Si replacing Al at the coincidence heterointerface of Al₃Sc(111) and the Ta-terminated (0001) face of WC-prototype TaN, ground-state solute site, one solute per 0.87 nm² of interface, lattice-matched at 1:4 surface cells with a 0° twist, TaN strained by -1.6% and -1.6%
functional: r2SCAN
remark: an idealized interface, with no sites tried inside the TaN
shortest Si-Ta distance from the solute: 2.74 Å
shortest Si-Al distance from the solute: 2.80 Å
shortest Si-Sc distance from the solute: 2.86 Å
shortest Si-N distance from the solute: 3.66 Å
Voronoi volume of the Si solute: 17.2 Å³